First-principles data

transition-state theory on r2SCAN+rVV10 predicts that the reaction GeH3* + H* → GeH2* + H2(g) (elimination from an adsorbed fragment; the group's H leaves with the other site's H, and its Ge atom bonds to that site) at the two atoms of one dimer (Si-GeH3 and Si-H) on H/Si(001)-(2×1), H-covered everywhere but the reaction site (2.36 nm² surface cell) (remark: not checked against measurements; a lower path may exist; the saddle may be that of another motion) has a decadic logarithm of the kinetic constant for passing over the barrier, k in s⁻¹, at 400 °C of -5.7, a decadic logarithm of the kinetic constant for passing over the barrier, k in s⁻¹, at 600 °C of -0.9, a decadic logarithm of the kinetic constant for passing over the barrier, k in s⁻¹, at 800 °C of 2.1 and a decadic logarithm of the kinetic constant for passing over the barrier, k in s⁻¹, at 1000 °C of 4.2.
transition-state theory on r2SCAN+rVV10 gives the reaction GeH2(g) + Cl* → GeH2Cl* (insertion in a surface bond) at a surface Ge atom next to Si on Si(001) surface with a 2×1 surface unit cell and Cl termination (2.36 nm² surface cell) (remark: not checked against measurements; a barrierless path may exist) a log₁₀ of the first-order rate constant for reaction from the adsorbed state, in s⁻¹, at 1000 °C of 12.2.
transition-state theory on RPBE//r2SCAN+rVV10 gives the reaction O-H* + O-Si(OEt)3* → (O)2Si(OEt)2* + EtOH (later ligand exchange; following O-H* + Si(OEt)4 → O-Si(OEt)3* + EtOH; the grafted Si is bonded to one O of the surface) on amorphous SiO₂ with 4.1 OH/nm² (1.45 nm² surface cell) (remark: r2SCAN+rVV10 missed its lab check on barriers; one patch of a glass that a learned potential made) a decadic logarithm of the kinetic constant for passing over the barrier, k in s⁻¹, at 100 °C of -7.5, a decadic logarithm of the kinetic constant for passing over the barrier, k in s⁻¹, at 200 °C of -3.4, a decadic logarithm of the kinetic constant for passing over the barrier, k in s⁻¹, at 300 °C of -0.8 and a decadic logarithm of the kinetic constant for passing over the barrier, k in s⁻¹, at 400 °C of 1.0.